First-principles data

Compound; Space group; Theory; Volume [Å³/atom]
Ta₂PdRh₃Al₂; I4mm, tetragonal; r2SCAN; 15